First-principles data

formula	space group	system	functional	density of states within about 0.4 eV of the Fermi level [states/eV per atom]
C₃Hf₄S	R3̄m	V_{Hf}× (3-fold site), 32-atom cell	PBEsol	0.151
Si2CGe	Cm	-	r²SCAN+SOC	0.147
SnTa₃	Pm3̄n	Ge_{Sn}, 1 in 8	LDA	0.990
Ge₃Ti₄W	I4/mcm	-	HSE06	0.430